Simulation summary

compound, symmetry, case, theory, remark, result
AlP, F-43m, "(100) surface, 19.2 Å slab, with a stepped cut in a cell of 5.47 × 5.47 Å", r²SCAN, may depend on the slab's thickness; may be a surface state, ionization energy from the highest occupied level 5.76 eV
(01-12)-oriented aluminum nitride surface, P63mc, "wurtzite, 18.3 Å slab, stepped cut, 6.21 × 7.96 Å surface cell at 67°", r²SCAN, may depend on the slab's thickness; may be a surface state, "ionization potential, lower of its 2 distinct values 3.04 eV; depth of the highest occupied level below the vacuum level, larger of 2 distinct values 4.96 eV"